Compound; Case; Functional; Average transverse strain [%]
ZnO; -0.5% [0001] uniaxial strain; PBE; 0.161